According to r²SCAN, MgTa2O3N2 (space group Cmcm) has a crystal density of 7.66 g/cm³, a formation energy with respect to competing phases of 45 meV per atom and an E_coh per atom of 6.80 eV atom⁻¹.
According to r²SCAN, CaY5Cu2Zn2 (space group No. 123) has a crystal density of 4.98 g/cm³, a formation energy with respect to competing phases of 45 meV per atom, an E_coh per atom of 3.55 eV atom⁻¹ and a DOS at EF of 0.82 per eV per atom.
According to r²SCAN+rVV10, BiInSe2 (space group P4/mmm) has a crystal density of 7.44 g/cm³, a formation energy with respect to competing phases of 145 meV per atom, an E_coh per atom of 3.02 eV atom⁻¹ and a DOS at EF of 0.33 per eV per atom.
At the r²SCAN level, SnO (space group No. 202) shows a crystal density of 3.31 g/cm³, a formation energy with respect to competing phases of 196 meV per atom and an E_coh per atom of 4.26 eV atom⁻¹. Measurements on SnO (P4/nmm) find a cohesive energy of 4.338 eV per atom (standard enthalpy of atomisation at 298 K). Measurements on SnO (tetragonal, P4/nmm) find a density of 6.45 g/cm³ (298 K).
At the r²SCAN+rVV10 level, CsLi2BrCl2 (space group Immm) shows a crystal density of 3.24 g/cm³, a formation energy with respect to competing phases of 36 meV per atom and an E_coh per atom of 3.42 eV atom⁻¹.
According to r²SCAN, V3BC2 (space group No. 164) has a crystal density of 5.70 g/cm³, an E_coh per atom of 6.51 eV atom⁻¹ and a DOS at EF of 0.659 per eV per atom.
At the r²SCAN+rVV10 level, Rb3BiBr6 (space group P42/m) shows a crystal density of 4.43 g/cm³, a formation energy with respect to competing phases of -6 meV per atom and an E_coh per atom of 2.97 eV atom⁻¹. In experiments on Rb3BiBr6 (phase not stated), the density is 4.19 g/cm³ (single crystal).
According to r²SCAN, Y4Ni2Zn3 (space group P2/m) has a crystal density of 6.01 g/cm³, a formation energy with respect to competing phases of 28 meV per atom, an E_coh per atom of 3.74 eV atom⁻¹ and a DOS at EF of 0.63 per eV per atom.
According to r²SCAN, RbVO2F2 (space group No. 38) has a crystal density of 3.83 g/cm³, a formation energy with respect to competing phases of 10 meV per atom and an E_coh per atom of 4.98 eV atom⁻¹.
At the r²SCAN level, Mg2SnO4 (space group No. 65) shows a crystal density of 4.73 g/cm³, a formation energy with respect to competing phases of 124 meV per atom and an E_coh per atom of 4.97 eV atom⁻¹. Experimentally, Mg2SnO4 (Fd-3m) has a density of 4.74 g/cm³.
According to r²SCAN+rVV10, Li5BaAu (space group P4/mmm) has a crystal density of 3.73 g/cm³, a formation energy with respect to competing phases of 73 meV per atom, an E_coh per atom of 2.17 eV atom⁻¹ and a DOS at EF of 0.65 per eV per atom.
At the r²SCAN+D4 level, Cd(NH3)2Br2 (space group No. 12) shows a crystal density of 3.44 g/cm³ and a formation energy with respect to competing phases of -72 meV per atom.